DFT results

Sb6Se4Te5 in C2/m, sheet, 1 layer; r2SCAN+D3(BJ); conduction band minimum below the vacuum level: 4.52 eV